DFT results

Compound  Symmetry  Functional  Result
actinium manganese oxide AcMnO3  Pm-3m  DFT (r2SCAN)  ρ 8.81 g/cm³; E_coh per atom 6.07 eV atom⁻¹; density of states at the Fermi energy 0.10 per eV per atom
Tl7O2F3  Cm  r2SCAN+rVV10  theoretical electronic band gap 1.1 eV